{"compound": "hydroxylated monoclinic ZrO2(-111), with 2.3 terminal OH, 2.3 bridging OH and 2.3 H2O per nm²", "system": "reaction O-H* + Ti(OiPr)4 → O-Ti(OiPr)3* + iPrOH (first ligand exchange), 1.33 nm² cell", "method": "r2SCAN+rVV10", "Bader charge of the reacting H atom at the transition state [e]": 0.61, "Bader charge of the reacting Ti atom at the transition state [e]": 2.31}
{"compound": "a-SiO2 with 4.1 OH/nm²", "system": "reaction O-H* + O-TiBr3* → (O)2TiBr2* + HBr (later ligand exchange; following O-H* + TiBr4 → O-TiBr3* + HBr; the grafted Ti is bonded to one O and one OH of the surface), A = 1.45 nm² per surface cell", "method": "r2SCAN+rVV10", "remark": "one patch of a glass that a learned potential made", "Bader charge of the reacting H atom at the transition state [e]": 0.57, "Bader charge of the reacting O atom at the transition state [e]": -1.45, "Bader charge of the reacting Ti atom at the transition state [e]": 2.09, "Bader charge of the reacting Br atom at the transition state [e]": -0.64}
{"compound": "diamond (110) (H-terminated apart from the reacting site)", "system": "reaction H(g) + CH3* → CH4(g) (abstraction by a radical) at a surface C atom, neighbouring C capped by H, 1.07 nm² simulation cell", "method": "r2SCAN+rVV10", "Bader charge of the reacting H atom at the transition state [e]": -0.09}
{"compound": "hydroxylated wurtzite-structure ZnO(10-10) slab with 3.0 on-top OH, 3.0 bridging OH and 3.0 H2O per nm²", "system": "reaction O-H* + ZrCp(NMe2)3 → O-Zr(C5H5)(NMe2)2* + HNMe2 (first ligand exchange), A = 1.34 nm² per surface cell", "method": "r2SCAN+rVV10", "remark": "the saddle covers only a later part of the step; the saddle may be that of another motion", "Bader charge of the reacting H atom at the transition state [e]": 0.41, "Bader charge of the reacting Zr atom at the transition state [e]": 2.39, "Bader charge of the reacting N atom at the transition state [e]": -1.12}
{"compound": "zinc-blende ZnS(110), one H2S per top Zn site, one third split into SH and H", "system": "reaction S-H* + SiH3(NiPr2) → S-SiH3* + HNiPr2 (first ligand exchange), A = 1.22 nm² per surface cell", "method": "r2SCAN+rVV10", "remark": "the reference surface relaxed to a lower form", "Bader charge of the reacting H atom at the transition state [e]": 0.24, "Bader charge of the reacting Si atom at the transition state [e]": 2.87, "Bader charge of the reacting N atom at the transition state [e]": -1.45}
{"compound": "hydroxylated (0001) surface of hexagonal La2O3 with 10.0 OH groups per nm²", "system": "reaction O-H* + LaCp3 → O-La(C5H5)2* + CpH (first ligand exchange), A = 1.20 nm² per surface cell", "method": "r2SCAN+rVV10", "Bader charge of the reacting H atom at the transition state [e]": 0.37, "Bader charge of the reacting La atom at the transition state [e]": 2.04}